According to PBE, AlIn2N5Sc2 (space group No. 12) (uniaxially strained by +0.75% along [010]) has a calculated energy gap of 1.55 eV.